DFT results

Formula  Symmetry  Case  Functional  net atomic charge of As from Bader analysis, defect charge state +3 [e]  net atomic charge of As from Bader analysis, defect charge state +1 [e]  net atomic charge of As from Bader analysis, defect charge state -1 [e]  net atomic charge of As from Bader analysis, defect charge state -3 [e]
orthorhombic Sb2Se3  Pnma  interstitial As  r²SCAN+rVV10  0.38  0.24  -0.22  -0.25